{"formula": "Mo2VTe6", "sg": "C2/m", "xc": "optB88-vdW", "net magnetic moment μ [μB/atom]": 0.2}
{"formula": "VSnO2", "sg": "R-3m", "xc": "PBEsol", "net magnetic moment μ [μB/atom]": 0.5}
{"formula": "MoFe2Pt3", "sg": "P4/mmm", "case": "-1.6% biaxial strain in the (001) plane", "xc": "OFR2", "net magnetic moment μ [μB/atom]": 1.1}
{"formula": "Ni7Pd2", "sg": "P-62m", "xc": "PBEsol", "net magnetic moment μ [μB/atom]": 0.6}